[rev-vdW-DF2] BCl adsorbate on Mo(321) (remark: some starts fell apart, so it may be short-lived): shortest adsorbate-to-substrate B–Mo bond distance = 2.20 Å, shortest adsorbate-to-substrate Cl–Mo bond distance = 2.55 Å, adsorbate B–Cl bond length = 1.93 Å